## Mn$_4$Sb$_2$O$_9$ (space group P$\bar{3}$c1), u: Mn 2.7
r2SCAN+U with 2.7 eV on Mn results
η$_{OER}$: 0.76 V
reaction Gibbs energy ΔG of the OH-to-O step: 1.99 eV
OH adsorption free energy: 1.12 eV

## GaCrMo$_2$O$_8$ (space group Immm), u: Mo 1.7
r2SCAN+U with 1.7 eV on Mo results
η$_{OER}$: 0.45 V
reaction Gibbs energy ΔG of the OH-to-O step: 1.68 eV
OH adsorption free energy: 0.64 eV

## USbO$_5$ (space group C2/c)
r2SCAN+U results
η$_{OER}$: 0.62 V
reaction Gibbs energy ΔG of the OH-to-O step: 1.85 eV
OH adsorption free energy: 0.68 eV
absolute deviation of the OH* → O* reaction free energy from 1.6 eV: 0.25 eV

## Fe2(TeO3)3 (space group P63/m)
r2SCAN results
η$_{OER}$: 0.75 V
reaction Gibbs energy ΔG of the OH-to-O step: 1.51 eV
OH adsorption free energy: 1.98 eV
absolute deviation of the OH* → O* reaction free energy from 1.6 eV: 0.09 eV